Computed values

P21/m AuAl(010) with one adsorbed H atom per cell, 160 Å² surface cell, cell with β = 92° by PBEsol + Boltzmann transport (remark: the same calculation in r2SCAN missed its lab check on pure metals; a wider cell would probably scatter more) -> diffuseness 1 - p of electron scattering (share of drift momentum lost, 0 if specular) 0.313, added resistivity times thickness per surface of a thick film (averaged over current directions) 6.28 μΩ cm nm, added resistivity times thickness per surface of a thick film (current along [100]) 8.39 μΩ cm nm, added resistivity times thickness per surface of a thick film (current perpendicular to [100]) 4.18 μΩ cm nm, diffuse-scattering cross-section per defect 14.5 Å², rise in resistivity times thickness over the clean surface's, scaled to one defect per nm² 2.90 μΩ cm nm
NiSi2(111) (CaF2 structure type, Si termination) + 1 adsorbed F atom per surface unit of the calculation, terminated with the top layer 0.78 Å above the next ((Ni)) layer, surface cell area 151 Å² by r2SCAN + Boltzmann transport (remark: this method missed its lab check on pure metals) -> diffuseness 1 - p of electron scattering (share of drift momentum lost, 0 if specular) 0.531, added resistivity times thickness per surface of a thick film 16.09 μΩ cm nm, diffuse-scattering cross-section per defect 5.3 Å², rise in resistivity times thickness over the clean surface's, scaled to one defect per nm² 1.61 μΩ cm nm
CsCl-type NiAl(110) carrying a lone Al adsorbate in every surface cell, periodic surface cell of 93 Å² by r2SCAN + Boltzmann transport (remark: this method missed its lab check on pure metals) -> diffuseness 1 - p of electron scattering (share of drift momentum lost, 0 if specular) 0.446, added resistivity times thickness per surface of a thick film (averaged over current directions) 6.18 μΩ cm nm, added resistivity times thickness per surface of a thick film (current along [001]) 4.56 μΩ cm nm, added resistivity times thickness per surface of a thick film (current along [1-10]) 7.80 μΩ cm nm, diffuse-scattering cross-section per defect 22.4 Å², rise in resistivity times thickness over the clean surface's, scaled to one defect per nm² 3.10 μΩ cm nm
pristine Ta-terminated (110) surface of CuAl2-type Ta2Si, termination with the outermost layer 0.75 Å above the (Si) layer beneath it, primitive surface unit cell by r2SCAN + Boltzmann transport (remark: this method missed its lab check on pure metals; a lower electronic state was found but not used) -> diffuseness 1 - p of electron scattering (share of drift momentum lost, 0 if specular) 0.239, added resistivity times thickness per surface of a thick film (averaged over current directions) 6.76 μΩ cm nm, added resistivity times thickness per surface of a thick film (current along [001]) 5.32 μΩ cm nm, added resistivity times thickness per surface of a thick film (current along [1-10]) 8.19 μΩ cm nm, diffuseness 1 - p of electron scattering (share of drift momentum lost, 0 if specular) (before relaxation) 0.281, added resistivity times thickness per surface of a thick film (if it were fully diffuse) 28.29 μΩ cm nm
CsCl-type IrAl(110) roughened by a two-layer-high mound of about one monolayer of its own atoms, 101 Å² surface cell by LAK + Boltzmann transport (remark: the same calculation in r2SCAN missed its lab check on pure metals; a wider cell would probably scatter more) -> diffuseness 1 - p of electron scattering (share of drift momentum lost, 0 if specular) 0.411, added resistivity times thickness per surface of a thick film (averaged over current directions) 20.08 μΩ cm nm, added resistivity times thickness per surface of a thick film (current along [001]) 12.11 μΩ cm nm, added resistivity times thickness per surface of a thick film (current along [1-10]) 28.30 μΩ cm nm
bcc Mo(100) with one adsorbed Cl atom per cell, 159 Å² surface cell by PBEsol + Boltzmann transport (remark: the same calculation in r2SCAN missed its lab check; the bare face reconstructs in this cell) -> diffuseness 1 - p of electron scattering (share of drift momentum lost, 0 if specular) 0.675, added resistivity times thickness per surface of a thick film 8.27 μΩ cm nm, diffuse-scattering cross-section per defect 8.5 Å², rise in resistivity times thickness over the clean surface's, scaled to one defect per nm² 1.04 μΩ cm nm
Pnma Rh2Si(010) with 7.5 O atoms per nm², deposited at random and annealed, averaged over 2 configurations, surface cell area 80 Å² by PBEsol + Boltzmann transport (remark: the same calculation in r2SCAN missed its lab check on pure metals; a wider cell would probably scatter more) -> diffuseness 1 - p of electron scattering (share of drift momentum lost, 0 if specular) 0.628, added resistivity times thickness per surface of a thick film (averaged over current directions) 14.25 μΩ cm nm, added resistivity times thickness per surface of a thick film (current along [100]) 19.06 μΩ cm nm, added resistivity times thickness per surface of a thick film (current along [001]) 9.46 μΩ cm nm
hcp Ru(10-10) with one adsorbed Ta atom per cell, cut with its top layer 0.78 Å above the next, 92 Å² surface cell by PBEsol + Boltzmann transport (remark: the same calculation in r2SCAN missed its lab check) -> diffuseness 1 - p of electron scattering (share of drift momentum lost, 0 if specular) 0.713, added resistivity times thickness per surface of a thick film (averaged over current directions) 4.84 μΩ cm nm, added resistivity times thickness per surface of a thick film (current along [1-210]) 6.16 μΩ cm nm, added resistivity times thickness per surface of a thick film (current along [0001]) 3.51 μΩ cm nm, diffuse-scattering cross-section per defect 24.8 Å², rise in resistivity times thickness over the clean surface's, scaled to one defect per nm² 1.68 μΩ cm nm